1. titanium disilicide (TiSi2) (No. 70), free-standing 1.24 nm thick (111) film, with a the shortest axis and c the longest, 20 atomic layers, both faces Si-terminated and cut 0.28 Å above the next Si layer, with 4.4 O atoms/nm² adsorbed in an ordered layer on the top face: PBEsol on rescaled r2SCAN geometries (remark: partly reconstructed from the ideal cut) density of states at the Fermi level (per atom of the conductor) 0.474 states/(eV atom)
2. NiAl (Pm-3m), randomly placed Cl atoms on Ni sites, 6.1 per 100 lattice sites, or 12% of the Ni sites: DFT-PBEsol (remark: many defects may have changed form on relaxing) density of states at the Fermi level 0.34 states/(eV atom)